crystal  case  functional  remark  result
Cl at the Σ9 (114)[1-10] symmetric tilt grain boundary in fcc Ir  solute in place of Ir, solute density per area 3.19 nm⁻²  PBEsol + Landauer transport  the same calculation in r2SCAN missed its lab check on pure metals' clean boundaries; a lower structure may exist; may not be converged  added area-specific resistance vs. the undoped boundary 0.175 fΩ m²; resistance–area product (RA) 0.718 fΩ m²; ⟨R⟩, average electron reflection probability 59.7 %; conductance per area from the Landauer formula 0.8319 ×10¹⁵ S/m²
Σ3 (111)[1-10] symmetric tilt grain boundary of CsCl-structured NiAl with substitutional Co on Ni sites  3.52 solute atoms/nm²  r2SCAN + Landauer transport  this method missed its lab check on pure metals' clean boundaries; what a magnetic solute adds depends strongly on the functional; the functionals differ on the solute's moment; may not be converged  added area-specific resistance vs. the undoped boundary 0.182 fΩ m²; resistance–area product (RA) 0.881 fΩ m²; ⟨R⟩, average electron reflection probability 48.8 %; conductance per area from the Landauer formula 0.5536 ×10¹⁵ S/m²
Ag segregated to the Σ11 (113)[1-10] symmetric tilt GB in face-centred cubic Rh  solute in place of Rh, solute density per area 2.78 nm⁻²  PBEsol + Landauer transport  the same calculation in r2SCAN missed its lab check on pure metals' clean boundaries; may not be converged  added area-specific resistance vs. the undoped boundary 0.124 fΩ m²; resistance–area product (RA) 0.325 fΩ m²; ⟨R⟩, average electron reflection probability 43.2 %; conductance per area from the Landauer formula 1.331 ×10¹⁵ S/m²
W at the Σ7(321)[-111] symmetric tilt GB in fcc Cu  solute in place of Cu, solute density per area 1.05 nm⁻²  r2SCAN + Landauer transport  this method missed its lab check on pure metals' clean boundaries; may not be converged  added area-specific resistance vs. the undoped boundary 0.247 fΩ m²; resistance–area product (RA) 0.404 fΩ m²; ⟨R⟩, average electron reflection probability 31.6 %; conductance per area from the Landauer formula 0.7834 ×10¹⁵ S/m²
Σ3 (111)[1-10] symmetric tilt grain boundary of CsCl-structured RuAl with substitutional Sn on Al sites  6.49 solute atoms/nm²  PBEsol + Landauer transport  the same calculation in r2SCAN missed its lab check on pure metals' clean boundaries; may not be converged  added area-specific resistance vs. the undoped boundary -0.56 fΩ m²; resistance–area product (RA) 0.937 fΩ m²; ⟨R⟩, average electron reflection probability 56.5 %; conductance per area from the Landauer formula 0.6031 ×10¹⁵ S/m²
Cu substituting for Sc at the Σ3 (112)[1-10] symmetric tilt grain boundary in L12 Al3Sc  1.22 solute atoms per nm²  r2SCAN + Landauer transport  this method missed its lab check on pure metals' clean boundaries; the solute changed the boundary's structure; may not be converged  added area-specific resistance vs. the undoped boundary -0.080 fΩ m²; resistance–area product (RA) 1.70 fΩ m²; ⟨R⟩, average electron reflection probability 48.9 %; conductance per area from the Landauer formula 0.2871 ×10¹⁵ S/m²
Ta at the (310)[001] Σ5 STGB of bcc W  solute in place of W, solute density per area 3.15 nm⁻²  PBEsol + SOC + Landauer transport  the same calculation in r2SCAN missed its lab check on pure metals' clean boundaries; may not be converged  added area-specific resistance vs. the undoped boundary 0.15 fΩ m²; resistance–area product (RA) 1.39 fΩ m²; ⟨R⟩, average electron reflection probability 52.8 %; conductance per area from the Landauer formula 0.3809 ×10¹⁵ S/m²
P at the Σ7 (0001) twist grain boundary in hcp Ru  substituting for Ru, 2.26 solute atoms per nm²  r2SCAN + Landauer transport  this method missed its lab check on pure metals' clean boundaries; may not be converged  added area-specific resistance vs. the undoped boundary 0.019 fΩ m²; resistance–area product (RA) 0.646 fΩ m²; ⟨R⟩, average electron reflection probability 52.1 %; conductance per area from the Landauer formula 0.8072 ×10¹⁵ S/m²
interstitial F at the Σ9 (221)[1-10] symmetric tilt grain boundary in fluorite CoSi2  0.79 solute atoms/nm²  PBEsol + Landauer transport  the same calculation in r2SCAN missed its lab check on pure metals' clean boundaries; the solute changed the boundary's structure; may not be converged  added area-specific resistance vs. the undoped boundary 0.56 fΩ m²
Mg-doped Σ17(530)[001] symmetric tilt grain boundary in bcc Mo  solute in place of Mo, solute density per area 3.46 nm⁻²  LAK + Landauer transport  the same calculation in r2SCAN missed its lab check on pure metals' clean boundaries; may not be converged  added area-specific resistance vs. the undoped boundary 0.213 fΩ m²; resistance–area product (RA) 1.15 fΩ m²; ⟨R⟩, average electron reflection probability 57.1 %; conductance per area from the Landauer formula 0.4963 ×10¹⁵ S/m²
Ag_Si substitutional defect at the (011) twin boundary of MnP-type NiSi  3.01 solute atoms/nm²  LAK + Landauer transport  the same calculation in r2SCAN missed its lab check on pure metals' clean boundaries; the solute hardly binds there; the solute's site lies off the boundary plane; may not be converged  added area-specific resistance vs. the undoped boundary 0.77 fΩ m²; resistance–area product (RA) 2.66 fΩ m²; ⟨R⟩, average electron reflection probability 59.8 %; conductance per area from the Landauer formula 0.2250 ×10¹⁵ S/m²